Computed values

We ran r2SCAN+rVV10 on KInBi (space group P4/nmm) and found that its hyperbolic bandwidth is 0.58 eV, its chroma √(a*² + b*²) is 7, its perceptual lightness L* is 72, its a* (+ red, − green) is 0.00, its b* is 7 and its minimum plasma energy over polarizations is 1.09 eV.